Computed values

When TiSc$_7$As$_8$ [No. 225] is calculated with DFT (r2SCAN), the bulk modulus B$_0$ is 96 GPa. When TaBa$_2$As$_3$ [No. 62] is calculated with DD-r2SCANH with spin-orbit coupling, the smallest vertical gap relative to the band gap E$_g$, both from DD-r2SCANH is 0.25 eV. We ran hybrid DFT (HSE06) on SnZnP$_2$ [No. 8] and found that its calculated direct band gap is 1.20 eV. In experiments on SnZnP2 (I-42d), the band gap is 1.66 eV. When defect chalcopyrite Al$_2$CdS$_4$ is calculated with DFT (r2SCAN), the enthalpy of formation is -1.17 eV atom⁻¹. When SnPb$_3$O$_6$ [No. 146] is calculated with hybrid DFT (HSE06), the calculated E$_{gap}$ is 1.62 eV. When Ru$_3$BiO$_9$ [No. 148] is calculated with r2SCAN+rVV10, the maximum atomic magnetic moment μ$_{max}$ is 1.33 μ_B and the saturation magnetization is 0.00 T. When SnGa$_2$GeTe$_2$ [No. 160] is calculated with r2SCAN+rVV10, the calculated E$_{gap}$ is 0.37 eV. We ran DFT (r2SCAN) on neutral V$_\text{Ga}$ in Al$_3$Ga$_2$PdCo$_4$ [No. 123] and found that its change in total cell magnetization due to one vacancy is 0.00 μ_B. We ran DFT (r2SCAN) on double perovskite DySr$_2$SbO$_6$ (remark: 4f levels left out) and found that its calculated E$_{gap}$ is 4.72 eV. We ran DFT (r2SCAN) on Sc37Si30S7 [Cmm2] and found that its total magnetic moment per atom is 0.00 μB/atom. When La$_2$C$_2$N [No. 12] is calculated with r2SCAN+rVV10, the atomic volume is 17.6 Å3/atom. When Ag₂₃CdTcSb₇O₃₂ [C2, monoclinic] is calculated with DFT (r2SCAN), the calculated E$_{gap}$ is 0.00 eV. We ran DFT (r2SCAN) on Ni$_2$Y$_2$O$_7$ [No. 227] (element: O) and found that its surface V_O formation energy is -0.85 eV. When Be$_4$Si$_3$BC$_3$N [No. 156] (start: r²SCAN) is calculated with GW (G0W0@r2SCAN), the calculated E$_{gap}$ is 1.28 eV. We ran hybrid DFT (HSE06) on CdN$_2$H$_6$F$_2$ [No. 12] and found that its calculated E$_{gap}$ is 5.30 eV. When Ni$_2$Sb [No. 164] is calculated with DFT (r2SCAN), the crystal density is 7.85 g/cc, the energy above the convex hull of competing phases is 120 meV atom⁻¹, the cohesion energy is 4.00 eV atom⁻¹ and the density of states at the Fermi level is 0.96 per eV per atom. When VBaF$_7$ [No. 205] is calculated with DFT (r2SCAN), the bulk modulus B$_0$ is 55 GPa. We ran DFT (r2SCAN) on HfTh$_6$CeO$_{16}$ [No. 8] (NSP calculation) and found that its enthalpy of formation is -4.04 eV atom⁻¹. We ran hybrid DFT (HSE06) on Sn$_3$Cd$_5$Ge$_2$N$_{10}$ [No. 82] and found that its bandgap calculated with spin–orbit coupling (SOC) is 1.07 eV. When Pt$_2$KGe [No. 140] is calculated with DFT (r2SCAN), the atomic volume is 27.1 Å3/atom. When PtIrNi$_2$ [No. 123] is calculated with DFT (r2SCAN), the crystal density is 16.39 g/cc, the energy above the convex hull of competing phases is 36 meV atom⁻¹, the cohesion energy is 5.57 eV atom⁻¹ and the density of states at the Fermi level is 0.76 per eV per atom. When B$_4$As$_3$P [No. 215] is calculated with hybrid DFT (HSE06), the calculated direct band gap is 1.96 eV, the bandgap calculated with spin–orbit coupling (SOC) is 1.76 eV, the crystal density is 4.75 g/cc and the energy above the convex hull of competing phases is 28 meV atom⁻¹. When Cs2BeSiTe4 [C2] is calculated with r2SCAN+rVV10, the shear modulus μ is 7 GPa and the elastic modulus is 18 GPa. When ReV$_7$Ta$_7$BiO$_{40}$ [No. 8] is calculated with r2SCANh, the total magnetic moment per atom is 0.00 μB/atom. We ran DFT (r2SCAN) on Al$_5$LiTe$_8$ [No. 111] and found that its atomic volume is 31.8 Å3/atom. When In(SeO₄)(OH) [Pnma] is calculated with DFT (r2SCAN), the atomic volume is 13.0 Å3/atom. We ran the study of adsorption in HSE06 (starting from r2SCAN's structures) on the (010) surface of Ni2SiP [Pbca] and found that its ΔE_Cl* (HSE06) is -0.50 eV, its HSE06 adsorption energy of OH is -0.49 eV and its difference in adsorption energy (Cl minus OH) at the HSE06 level is -0.01 eV. We ran DFT (LDA) on the (100) surface of ThHf7C8 [Fm-3m] and found that its γ$_{surf}$ is 1.70 J/m^2. We ran DFT (r2SCAN) on Sc3Rh5B2 [P4/mbm] and found that its enthalpy of formation is -0.94 eV atom⁻¹. We ran DFT (r2SCAN) on Zr$_{11}$Y$_2$C$_{12}$ [No. 147] and found that its enthalpy of formation is -0.88 eV atom⁻¹. We ran evGW0 on Mo$_6$MgCaS$_8$ [No. 1] and found that its calculated E$_{gap}$ is 2.00 eV. We ran G0W0@r2SCAN (with r2SCAN's spin-orbit coupling added) on LaCaLi$_4$SbTe$_2$Se [No. 156] and found that its calculated G0W0+SOC direct band gap is 2.04 eV and its calculated difference between the direct and fundamental band gaps (G0W0+SOC) is 0.58 eV.